crystal & symmetry & theory & RI at 589 nm (41° from the c axis) & real part of the refractive index at 589 nm with the electric field 42° off the a axis & real part of the refractive index for E ∥ b at 589 nm \\
\hline
BaCa2MnCl8 & P2/m, monoclinic & r²SCAN+U+rVV10 shifted to the HSE06 gap & 1.72 & 1.72 & 1.74 \\